Computed values

Calculations on NbSrSbO6 (Cm) (lattice fixed to that of BaNbSbO6) with DFT (PBEsol) (remark: without LO-TO splitting) yield a highest zone-center phonon frequency of 807 cm-1.
With DFT-LDA, we obtain for SnBePAs (I212121) a volume of 20.4 Å³/atom.
Calculations on BiCdO2I (I4mm) with AM05 yield a volume of 20.6 Å³/atom.
Calculations on Ga4NAs3 (Amm2) with PET-OMAD-S (machine-learned potential) yield a lowest optical phonon at the zone centre (negative if imaginary) of 38.58 cm⁻¹.
With DFT (PBEsol), we obtain for Mg2AuHf (F-43m) a lowest optical phonon at the zone centre (negative if imaginary) of 91.44 cm⁻¹.
With MS1, we obtain for Zr6CO2 (P-31m) (remark: doubtful: it includes the strain energy of another functional's geometry) a formation energy of -1.44 eV/atom.
Calculations on Cu8Ge (I4/mmm) with vdW-DF-cx yield a density of states within about 0.4 eV of the Fermi level of 0.292 states/eV per atom.
Calculations on Hf2Si (I4/mcm) (+2% uniaxial strain along [110], other dimensions held) with hybrid DFT (HSE06) yield a density of states within about 0.2 eV of the Fermi level of 0.338 states/eV per atom, an energy relative to the unstrained cell of 6.275 meV/atom and a uniaxial stress, positive in tension of 5.252 GPa.